DFT results

According to PBEsol ΔSCF on r2SCAN+rVV10 geometries, a surface Co atom (bonded to 9 Co, and to Mo of the adsorbate; level with the adsorbate-free surface's top heavy atom) beside reacted Mo(CO)6 (split into C5MoO5 (on Co) and CO (on Co)) on uncovered (0001) face of cobalt (θ = 1.19 nm⁻²) (remark: its lab check passed, but had no case like this; its calibration, in a metal, may not carry over; other products may be lower; about the mean of a spin-split line) has a core-level Co 2p3/2 binding energy (from the Fermi level, calibrated to one measured line) of 778.24 eV.
At the r2SCAN ΔSCF on r2SCAN+rVV10 geometries level, a surface Co atom (bonded to 6 Si, and to O and Mo of the adsorbate; 0.5 Å below the adsorbate-free surface's top heavy atom; one of 2 alike) beside intact adsorbed MoO2Cl2 on bare CoSi2(111), ending in a Si-Co-Si trilayer (coverage 0.91 per nm²) (remark: its lab check passed, but had no case like this; partly dissociated, with a bond stretched by over 18%; its calibration, in a metal, may not carry over) shows a core-level Co 2p3/2 binding energy (from the Fermi level, calibrated to one measured line) of 778.49 eV.